Simulation summary

InF3 in R-3c; PBEsol+D3(BJ) (remark: doubtful); hole mass (harmonic mean over directions) 3.026 m_e
In₄P₃As in Cm; PBE+D3(BJ); hole mass (harmonic mean over directions) 0.074 m_e